Al₆AsSb₅ (Cm), neutral antimony vacancy defect (VSb) (site 3 of 5), supercell size: 48 atoms, reference: pure elements | TPSS (remark: doubtful: it includes the strain energy of another functional's geometry) | formation enthalpy 3.34 eV
Rb₂MgCdF₆ (Fm3̄m), neutral fluorine interstitial (Fᵢ), supercell size: 30 atoms, reference: pure elements | r²SCAN+D4 (remark: doubtful: it includes the strain energy of another functional's geometry) | formation enthalpy 0.95 eV